Simulation summary

SrPbNb2O6 in P4/mmm, no. 123 by PBEsol → mean atomic volume 13.1 Å^3/atom
rock-salt SnP by PET-MAD-S 1.6 (machine-learned potential) → mean atomic volume 21.4 Å^3/atom
Li6PBi in P-6m2 by PET-OMAD-S (machine-learned potential) → mean atomic volume 17.4 Å^3/atom
Fe2ZrSi2 in I4/mmm, no. 139, biaxially strained by +1.2% in the (001) plane by MACE-MPA-0 (machine-learned potential) → mean atomic volume 14.0 Å^3/atom
TiPbCSn in P3m1, no. 156 by PBEsol → mean atomic volume 20.4 Å^3/atom
SnGe4 in R3m, no. 160 by SCAN → mean atomic volume 25.3 Å^3/atom
WTiSi2 in Pmc2_1, no. 26, uniaxially strained by +0.75% along [010] by PBEsol → mean atomic volume 14.2 Å^3/atom
CuCo2BiO4 in C2/m, at 20 GPa by LDA → mean atomic volume 10.0 Å^3/atom
LaNiSi in I4_1md, no. 109, biaxially strained by -4.5% in the (001) plane by PBEsol → mean atomic volume 19.0 Å^3/atom
CoPt3Si4 in Pm by PBE → mean atomic volume 14.4 Å^3/atom
IrRh2 in P-3m1, no. 164, biaxially strained by -1.6% in the (0001) plane by PBE → mean atomic volume 13.9 Å^3/atom
MgCd2ZnSe4 in Amm2, no. 38, uniaxially strained by -3.6% along [100] by PET-OMAD-S+D3(BJ) (machine-learned potential) → mean atomic volume 25.0 Å^3/atom